DFT results

PBEsol run on BiBa2Li2Sb in Imma, #74, -2% biaxial strain in the (001) plane finished: E_strain = 5.104 meV/atom, half-trace of the in-plane stress tensor (compression negative) = -1.238 GPa
PBEsol+U run on MnLi2GeSe4 in I-42m, #121, spins 120° spiral finished: largest on-site spin moment = 4.578 Bohr magnetons, ΔE vs. the calculation with initially parallel spins = -2.633 meV per Mn atom